At the HSE06 level, indium bismuthide (P4/nmm) (+2.4% equibiaxial strain in (001)) shows a computed band gap Eg of 0.00 eV.

According to HSE06, AuLaSe2 (Pnnm) has a computed band gap Eg of 2.28 eV.